Simulation summary

crystal & space group & theory & result \\
\hline
Ni2LaBa & Amm2 & DFT (r2SCAN) & DOS at E_F 1.01 per eV per atom \\
La2AuSi & Amm2 & DFT (r2SCAN) & E_form -0.82 eV atom⁻¹ \\
GeTaTe4 & Cmc2_1 & r2SCAN+rVV10 & DOS at the Fermi level (SOC included) 0.47 per eV per atom \\
ZnCuIrMg & Pmmm & DFT (r2SCAN) & ε′(633 nm) -3.9; imaginary relative permittivity (2nk) at 633 nm 15 \\